HSE06 predicts that Y5Se5S2 (space group C2/m) has a density of states within about 0.4 eV of the Fermi level of 0.140 states/eV per atom.
HSE06 predicts that Pt-site Sb in PtAg3 (space group Pm-3m) (1 in 8) has a density of states within about 0.4 eV of the Fermi level of 0.213 states/eV per atom.
r²SCAN predicts that Pb-site In in PbNbO3 (space group Pm-3m) (25% In) has a density of states within about 0.4 eV of the Fermi level of 0.280 states/eV per atom.
r²SCAN predicts that a neutral La vacancy (next to 6 P) in La5P4Sb (space group C2/m) (30-atom cell) has a density of states within about 0.4 eV of the Fermi level of 0.535 states/eV per atom.
HSE06 gives neutral antisite Mg on the Ag sublattice in BaMg2Ag4 (space group I4/mmm) (28-atom cell) a density of states within about 0.4 eV of the Fermi level of 0.354 states/eV per atom.
HSE06 gives ZrBi (space group P2_13) a density of states within about 0.4 eV of the Fermi level of 0.387 states/eV per atom.
r²SCAN predicts that a neutral Pt vacancy (site 6 of 8) in Fe5Co3Pt8 (space group Pm) (32-atom cell) has a density of states within about 0.4 eV of the Fermi level of 0.589 states/eV per atom, a spin polarisation near the Fermi level of -49.90 %, a net spin moment of the cell of 50.48 μB and a largest spin moment on one atom of 3.396 μB.
PBEsol gives Al-site Ga (next to 8 Ag and 4 Al) in Ag5Al3 (space group P-4m2) (1 in 12) a density of states within about 0.4 eV of the Fermi level of 0.271 states/eV per atom.